First-principles data

CuMgAuO4 (Imma) / r²SCAN / convex hull distance ΔE_hull: 93 meV atom⁻¹ / energy of cohesion: 3.96 eV/atom / crystal density: 6.21 g/cm^3 / formation enthalpy with spin-orbit coupling: -1.057 eV/atom